triclinic GaScZnSe3Te (space group #1) by DFT-r2SCAN => electron effective mass 0.73 mₑ
YInCO (space group P63mc) by DFT-HSE06 => electron effective mass 0.30 mₑ
cubic RhNaRb2F6 (space group #225) by DFT (LDA) => electron effective mass 1.75 mₑ
P2Te2S (space group R-3m) by rVV10 => electron effective mass 0.09 mₑ
tetragonal MgCd2STe2 (space group #119) by DFT (LDA) => electron effective mass 0.12 mₑ
monoclinic Hf2GeS4Se2 (space group #8) by r²SCAN+rVV10 => electron effective mass 0.66 mₑ
Ca4PBiBrCl (space group P2/m) by DFT-PBEsol => electron effective mass 0.31 mₑ
trigonal Ta2BaS6 (space group #162) by TPSS (remark: doubtful) => electron effective mass 0.98 mₑ
rhombohedral MgPb3Se2Te2 (space group #160) by rev-vdW-DF2 => electron effective mass 0.19 mₑ
triclinic In4S2Te3Se (space group #1) by DFT-r2SCAN => electron effective mass 0.17 mₑ
hexagonal Fr6Se2IBr (space group #187) by DFT-PBEsol => electron effective mass 0.27 mₑ
CsAgCaH4 (space group I4mm) by DFT-PBEsol (remark: doubtful) => electron effective mass 1.85 mₑ
Na4AlInI6 (space group C2/m) by DFT (LDA) (remark: doubtful) => electron effective mass 0.29 mₑ
hexagonal AgCN (space group #183) by PBEsol+D3(BJ) => electron effective mass 0.26 mₑ
tetragonal GaInZnSe4 (space group #82) by DFT-PBEsol => electron effective mass 0.11 mₑ
triclinic PbIn2CaI3Br3 (space group #1) by DFT-HSE06 (remark: doubtful) => electron effective mass 0.92 mₑ
triclinic In2YCsI4Br2 (space group #1) by DFT-r2SCAN => electron effective mass 1.87 mₑ
CsMgBeCl5 (space group P1) by DFT-PBEsol => electron effective mass 0.44 mₑ
rhombohedral RuLaSrBaO6 (space group #146) by GAM (remark: not the ground state) => electron effective mass 1.05 mₑ
trigonal ZnCoSr2O2Se2 (space group #156) by BLYP (remark: not the ground state; doubtful: the gap is so narrow that the bands may be inverted) => electron effective mass 2.23 mₑ
Cs2PbZn2O4 (space group C2/m) by DFT-r2SCAN => electron effective mass 0.92 mₑ
monoclinic SnCaCu2Se3S (space group #8) by DFT-r2SCAN => electron effective mass 0.17 mₑ
triclinic Ga3AlS2Te4 (space group #1) by optB88-vdW (remark: doubtful) => electron effective mass 0.19 mₑ
rhombohedral Zn5HgCdTe7 (space group #160) by DFT-HSE06 => electron effective mass 0.10 mₑ
monoclinic BiScKCsS4 (space group #10) by DFT-PBEsol (remark: doubtful) => electron effective mass 0.72 mₑ
trigonal SnAs2O6F2 (space group #164) by GAM => electron effective mass 0.43 mₑ
MgCdHg2S4 (space group P3m1) by DFT-PBEsol => electron effective mass 0.06 mₑ
Ba2PbSrO4 (space group Cmmm) by optB88-vdW => electron effective mass 0.57 mₑ
rhombohedral Ba3SrS4 (space group #166) by mTASK => electron effective mass 0.47 mₑ
orthorhombic SnSc2O5 (space group #36) by DFT-PBEsol => electron effective mass 0.52 mₑ
YInO3 (space group R3c) by DFT-PBEsol => electron effective mass 0.38 mₑ
rhombohedral Zn3CdO4 (space group #166) by DFT-r2SCAN => electron effective mass 0.19 mₑ